First-principles data

crystal; space group; method; mean electron mass [m_e]
BaSi2O5 (barium disilicate); C2/m; DFT-PBE; 0.49